[r2SCAN] Hf3NTi in #12: formation enthalpy = -0.78 eV per atom
[r2SCAN] (210) GeIrTi surface in #216: surface formation energy = 1.64 J/m^2
[r2SCAN] C8Hf2Sc6W in #8: formation enthalpy = -0.68 eV per atom
[r2SCAN] Zr2Tl2C in P-3m1: net spin moment = 0.00 μB per atom